Ca₄BiAsO (I4mm)
functional: HSE06+SOC
intrinsic carrier concentration ni at T = 600 K: 6.2e+13 per cm³
intrinsic carrier concentration ni at T = 900 K: 9.2e+15 per cm³

BaAg₂SiSe₄ (I4̄2m), conduction electrons
functional: r2SCAN+SOC
remark: The undoped crystal's own electrons and holes change the coefficient by 10 μV/K or more up to 10¹⁸ per cm³ at 900 K, and the second set's often at heavier doping and lower temperature too. Those values hang on the gap, and on giving electrons and holes the same relaxation time. r2SCAN usually makes a gap too narrow. HSE06 gives these bands a gap of 1.21 eV
Seebeck coefficient S at room temperature and doping concentration 1e+18 cm⁻³: -282 uV/K
Seebeck coefficient S at room temperature and doping concentration 1e+19 cm⁻³: -113 uV/K
Seebeck coefficient S at room temperature and doping concentration 1e+20 cm⁻³: -31 uV/K

β-Ca(BH₄)₂ (P4₂/m)
functional: r²SCAN
powder SHG coefficient: 0.00 pm/V
d_max for E(2ω) ∥ E(ω): 0.00 pm/V

Ag₂GeS₃ (Imm2)
functional: r2SCAN+SOC
remark: The undoped crystal's own electrons and holes change the coefficient by 10 μV/K or more up to 10¹⁹ per cm³ at 300 K, up to 10²⁰ at 600 K and up to 10²⁰ at 900 K, and the second set's often at heavier doping and lower temperature too. Those values, of which some even have their sign reversed, hang on the gap, and on giving electrons and holes the same relaxation time. r2SCAN usually makes a gap too narrow. HSE06 gives these bands a gap of 0.80 eV
Seebeck coefficient Sa of the undoped material at room temperature: -158 uV/K
Seebeck coefficient Sa of the undoped material at 600 K: -91 uV/K
Seebeck coefficient Sa of the undoped material at 900 K: -117 uV/K
intrinsic Seebeck coefficient along the b axis at room temperature: -254 uV/K
intrinsic Seebeck coefficient along the b axis at 600 K: -153 uV/K
intrinsic Seebeck coefficient along the b axis at 900 K: -111 uV/K

ordered Hg₀.₂₅Cd₀.₇₅S (P4̄3m), p-type carriers
functional: r2SCAN+SOC
remark: The undoped crystal's own electrons and holes change the coefficient by 10 μV/K or more up to 10¹⁸ per cm³ at 900 K, and the second set's often at heavier doping and lower temperature too. Those values hang on the gap, and on giving electrons and holes the same relaxation time. r2SCAN usually makes a gap too narrow. HSE06 gives these bands a gap of 1.65 eV
Seebeck coefficient S at room temperature and doping concentration 1e+18 cm⁻³: 597 uV/K
Seebeck coefficient S at room temperature and doping concentration 1e+19 cm⁻³: 399 uV/K
Seebeck coefficient S at room temperature and doping concentration 1e+20 cm⁻³: 208 uV/K
Seebeck coefficient S at room temperature and doping concentration 1e+21 cm⁻³: 64 uV/K

YBiSn2O7 (Imma), electrons
functional: r2SCAN+SOC
Seebeck coefficient S at room temperature and doping concentration 1e+18 cm⁻³: -439 uV/K
Seebeck coefficient S at room temperature and doping concentration 1e+19 cm⁻³: -246 uV/K
Seebeck coefficient S at room temperature and doping concentration 1e+20 cm⁻³: -92 uV/K
Seebeck coefficient S at room temperature and doping concentration 1e+21 cm⁻³: -45 uV/K

Mg2HgZnSe4 (I-42m), holes
functional: HSE06+SOC
Seebeck coefficient S at T = 900 K and doping concentration 1e+18 cm⁻³: 708 uV/K
Seebeck coefficient S at T = 900 K and doping concentration 1e+19 cm⁻³: 510 uV/K
Seebeck coefficient S at T = 900 K and doping concentration 1e+20 cm⁻³: 316 uV/K
Seebeck coefficient S at T = 900 K and doping concentration 1e+21 cm⁻³: 147 uV/K

MnRhTeO₆ (P3̄1c)
functional: r2SCAN+U
phonon contribution to the Helmholtz free energy (T = 50 K): 70 meV atom⁻¹
phonon contribution to the Helmholtz free energy (T = 100 K): 69 meV atom⁻¹
phonon contribution to the Helmholtz free energy (T = 200 K): 61 meV atom⁻¹
phonon contribution to the Helmholtz free energy (T = 298 K): 46 meV atom⁻¹
phonon contribution to the Helmholtz free energy (T = 600 K): -34 meV atom⁻¹
phonon contribution to the Helmholtz free energy (T = 1000 K): -196 meV atom⁻¹

Al₃AsSe₃ (Cm)
functional: r2SCAN+rVV10
cV(298 K): 0.396 J g⁻¹ K⁻¹

Cs₃Cr₂Cl₉ (P6₃/mmc)
functional: r2SCAN+U+rVV10
rms atomic displacement of cesium per Cartesian direction at 298 K: 0.152 Å
rms atomic displacement of chromium per Cartesian direction at 298 K: 0.123 Å
rms atomic displacement of chlorine per Cartesian direction at 298 K: 0.144 Å

Ba2ZnSc(BO3)3 (P-1), at 600 K
functional: r²SCAN
phonon thermal conductivity: 1.4 W/mK
lattice contribution to thermal conductivity in the isotopically pure limit: 1.5 W/mK
polycrystalline lattice thermal conductivity (100 nm grain size): 1.2 W/mK
thermal diffusivity of the lattice: 0.52 mm²/s
constant-volume heat capacity: 2.75 MJ/(m³ K)
anharmonic linewidth/frequency (heat-capacity-weighted, %): 5.3

ordered Cs₀.₇₅Na₀.₂₅Pb (Cmcm), at 300 K
functional: r²SCAN
frequency below which phonons contribute 50% of κL in 100 nm grains: 15 1/cm
frequency below which phonons contribute 90% of κL in 100 nm grains: 47 1/cm